First-principles data

[r2SCAN meta-GGA] a-InZnO (In:Zn = 2:1), O atom (bonded to 1 In and 2 Zn; 3.43 Å from the defect) at interstitial H (charge -1; as a hydroxyl; nearest metals Zn at 2.5 Å, Zn at 2.7 Å, In at 2.7 Å, In at 3.0 Å and In at 3.0 Å) (remark: such values missed their lab check; a learned potential made the glass; the structure isn't a minimum in HSE06; it may ionize in a larger cell; metals trap two of the electrons, and in HSE06 such forms are almost never as stable as charge +1; includes a lasting rearrangement of the glass): quadrupole coupling C_Q of ¹⁷O = -1.85 MHz, field-gradient asymmetry η = 0.24
[rev-vdW-DF2] Co(iPr-amd)2 adsorbed on Si-terminated CoSi2(111) precovered with 6.1 H per nm², 1.49 nm² cell, iPr-amd: N,N'-diisopropylacetamidinate (remark: this method missed its lab check on clean surfaces): adsorption energy (negative if bound) = -2.00 eV, change in adsorption energy from the clean surface (positive if weaker) = 0.64 eV